DFT results

formula  space group  system  functional  result
Ta2WAu  P4_2/mmc  -  r2SCAN meta-GGA  volume 17.1 Å³ per atom
AlB2-type lutetium diboride  P6/mmm  (11-21) face  r2SCAN meta-GGA  work function 3.07 eV
CsScZr3N5  R3m  -  r2SCAN+rVV10  calculated band gap 0.00 eV
Ti7Rh10Ga3  Cm  (001) face, sites: 2  RPA, on RPBE's structures  adsorption energy of CO in the RPA -1.00 eV